{"compound": "Cd2AlNbS6", "space_group": "R3", "method": "DFT-PBE", "remark": "doubtful", "directionally averaged hole effective mass (harmonic mean) [m_0]": 0.410}
{"compound": "tetragonal tungsten disilicide", "space_group": "I4/mmm", "system": "-1.5% biaxial strain parallel to (100)", "method": "LDA+SOC", "near-Fermi-level density of states (DOS, window half-width ≈ 0.2 eV) [states/eV per atom]": 0.092}
{"compound": "CrTi2HfN4", "space_group": "Pmmm", "system": "-2% biaxial strain parallel to (001)", "method": "MACE-MPA-0 (machine-learned potential)", "strain energy [meV per atom]": 10.09, "average in-plane stress (tensile positive) [GPa]": -8.509}
{"compound": "LiInO2", "space_group": "I41/amd", "system": "+2.4% biaxial strain in the (001) plane", "method": "LDA+SOC", "effective mass of electrons [m_0]": 0.31}
{"compound": "HfPtSe2Te2", "space_group": "P2/m", "method": "DFT-r2SCAN", "remark": "doubtful", "near-Fermi-level density of states (DOS, window half-width ≈ 0.2 eV) [states/eV per atom]": 0.179}
{"compound": "NiCuAl3", "space_group": "P3m1", "system": "at 10 GPa", "method": "DFT-PBEsol", "unit-cell parameter a [Å]": 3.968, "cell parameter along the c axis [Å]": 4.787, "crystal density [g/cm3]": 5.169, "mean nearest-neighbor separation [Å]": 2.373, "minimum first-shell distance around Ni [Å]": 2.354, "distance from nickel to the furthest atom in its first coordination sphere [Å]": 2.685}
{"compound": "Mg2CdBeS4", "space_group": "Cm", "method": "DFT-PBEsol", "transverse sound velocity v_t of the polycrystalline aggregate [km s⁻¹]": 2.705, "Debye temperature from elastic wave velocities [K]": 329.6}
{"compound": "LiCuPbN2", "space_group": "P-4m2", "method": "PET-OMat-S (machine-learned potential)", "lowest zone-center optical phonon frequency (negative if imaginary) [1/cm]": -35.98}